AuCuSn2 (space group #187), +1.6% (0001) biaxial strain | MACE-MPA-0 (machine-learned potential) | strain energy E_s: 3.886 meV per atom | average in-plane stress (tensile positive): 1.778 GPa
HfAu (space group #221), lattice parameters set to HfCu values | AM05 | computed energy band gap: 0.00 eV